hybrid DFT (HSE06) predicts that InGa2PAs2 in P3m1 has a calculated largest energy gap near the Fermi level of 0.725 eV and a calculated highest occupied to lowest unoccupied eigenvalue gap of 0.725 eV.
DFT (r2SCAN) predicts that Ni_Ag (site 2 of 2) in Ag2GaBO4 in No. 82 (12.5% Ni substitution) has a calculated largest energy gap near the Fermi level of 0.554 eV and a calculated highest occupied to lowest unoccupied eigenvalue gap of 0.000 eV.
DFT (r2SCAN) gives Fr2ScAgCl6 in No. 139 a calculated largest energy gap near the Fermi level of 3.693 eV and a calculated highest occupied to lowest unoccupied eigenvalue gap of 3.693 eV.
hybrid DFT (HSE06) gives S_Se (site 4 of 6) in Cu3GaAl2Se6 in No. 5 (substitution level 1/12) a calculated largest energy gap near the Fermi level of 1.990 eV and a calculated highest occupied to lowest unoccupied eigenvalue gap of 1.990 eV.